Computed values

At the PBEsol on rescaled r²SCAN geometries level, (111) cleavage with In replacing Si atoms at the fracture plane in cobalt disilicide (Fm-3m) (fluorite prototype, 2.05 In/nm² or 1 per 4 primitive cells in the plane, uncharged cell, cleavage between planes with d = 1.53 Å, Si outermost on both fracture surfaces) (remark: not checked against measurements) shows a rigid ΔW_sep per In atom (doped minus pure crystal) of -0.99 eV, a rigid-block cohesive strength estimated at the separation of maximum traction in r2SCAN of 25.5 GPa and a relative change in peak traction compared with the pure crystal, estimated at the r2SCAN peak opening of -12.5 %.